Calculated properties

At the PBEsol + Landauer transport level, the Ag_Ni substitutional defect at the (110) twin boundary of MnP-type NiSi (solute coverage 2.94 atoms/nm²) (remark: the same calculation in r2SCAN missed its lab check on pure metals' clean boundaries; may not be converged) shows a segregation-induced change in GB specific resistance of 0.020 fΩ m², a Sharvin-corrected specific resistance of 1.17 fΩ m², a mean electron reflection probability of 41.9 % and an area-normalized Landauer conductance of 0.3582 ×10¹⁵ S/m².

According to r2SCAN, Ir (iridium) (space group Fm3̄m) (stretched along [111] with all other stress components relaxed to a constant 8 GPa hydrostatic pressure, stress and strain in excess of their hydrostatic values) (remark: past the first instability in r2SCAN) has a lowest normal-mode frequency of a small supercell at tensile strain ε = 10% (centre-of-mass translations omitted, negative for an unstable mode) of -1.66 THz and a lowest normal-mode frequency of a small supercell at tensile strain ε = 15% (centre-of-mass translations omitted, negative for an unstable mode) of -3.20 THz.

According to r²SCAN+rVV10, the reaction N2(g) → N2* (addition to dangling bonds; one N atom bonds to each site) at two neighbouring top atoms (bare C and bare C) on 4H-SiC(0001̄), otherwise H-terminated (surface cell area 0.98 nm²) has a N–C bond distance in the final state (FS) for the shorter of the two new bonds of 1.55 Å and a final-state N–C bond length (longer of the two bonds formed) of 1.55 Å.

At the ωB97M-V//r²SCAN+rVV10 level, SiH3(NiPr2) adsorbed on bare MgO(100) (coverage 0.71 per nm², intact) (remark: not checked against measurements) shows an energy of adsorption, negative when adsorption is favorable of -1.07 eV.